Calculated properties

crystal & symmetry & case & method & remark & change in total cell magnetization due to one vacancy [μB] \\
\hline
Rb2CuTaTe4 & Fddd & neutral Te vacancy & r²SCAN+rVV10 & - & 0.00 \\
Ba3Ta2O7 & #139 & neutral vacancy on the O sublattice & DFT-r2SCAN & - & 0.00 \\
Ag2ZnIn2S5 & #8 & neutral vacancy on the Zn sublattice & DFT-r2SCAN & unsure & 0.00 \\
Ti4Rh4SnSb3 & P-43m & neutral Sb vacancy & DFT-r2SCAN & - & 0.00 \\
LaAuO & #129 & neutral vacancy on the O sublattice & DFT-r2SCAN & - & 0.00 \\
Hf3ZrC4 & #221 & neutral vacancy on the C sublattice & DFT-PBEsol & - & 0.00 \\
Ba5Nb5O17 & #71 & neutral vacancy on the O sublattice & DFT-r2SCAN & - & 0.00 \\
FeRh5Ga4 & #123 & neutral vacancy on the Rh sublattice & r²SCAN+rVV10 & - & 0.00 \\
CuGeAsS & #160 & neutral vacancy on the S sublattice & DFT-r2SCAN & - & 0.00 \\
Cu2GaBSe4 & I-4 & neutral Cu vacancy & DFT-r2SCAN & - & 0.00 \\
Mg2Ti3O8 & #186 & neutral vacancy on the O sublattice & DFT-r2SCAN & - & 1.86 \\
Mg4Te3S & #25 & neutral vacancy on the Mg sublattice & r²SCAN+rVV10 & - & 0.00 \\
BaDy2MnO5 & #62 & neutral vacancy on the O sublattice & r²SCAN+U & 4f moments left out & 0.00 \\
K2Li3FeO4 & #14 & neutral vacancy on the O sublattice & r²SCAN+U & - & 0.00 \\
Th3AsN3 & #148 & neutral vacancy on the N sublattice & DFT-r2SCAN & unsure & 0.00 \\
chalcopyrite CaGeN2 & - & neutral vacancy on the N sublattice & DFT-r2SCAN & - & 1 \\
Ni2TiO4 & Fd-3m & neutral Ni vacancy & r²SCAN+U & - & -4 \\
Fe2Pt & I4/mmm & neutral Fe vacancy & DFT-r2SCAN & - & -2.4 \\
NaCuO2 & #12 & neutral vacancy on the O sublattice & DFT-r2SCAN & - & 0.00 \\
Ac4Pt3Te & #194 & neutral vacancy on the Te sublattice & r²SCAN+rVV10 & - & 0.00 \\
SrZn2As2 & P-3m1 & neutral Zn vacancy & DFT-r2SCAN & - & 0.00 \\
MgSb4Se7 & #12 & neutral vacancy on the Sb sublattice & r²SCAN+rVV10 & - & 0.00 \\
B3 ZnO & - & neutral vacancy on the O sublattice & DFT-HSE06 & - & 0.00 \\
BiTaO4 & Pnna & neutral O vacancy & r²SCAN0 & - & 0.00 \\